crystal & space group & case & method & theoretical E$_{LUMO}$ − E$_{HOMO}$ [eV] \\
\hline
SnSb$_{2}$Te$_{4}$ & #166 & Ru$_{\mathrm{Sb}}$ center, 1-in-8 replacement & rVV10 & 0.000 \\